DFT results

## Ti(N(CH3)2)2(HCl)(NH2)Cl adsorbed on N/Ti-terminated TiN(100)
rev-vdW-DF2 results
d_min(Ti–N), adsorbate Ti to surface N: 1.96 Å
shortest bond from adsorbate Ti to surface Ti: 2.94 Å
d_min(N–Ti), adsorbate N to surface Ti: 2.17 Å
d_min(Cl–Ti), adsorbate Cl to surface Ti: 2.60 Å
d_max(Ti-N) within the adsorbate: 2.20 Å
adsorbate C–N bond length: 1.47 Å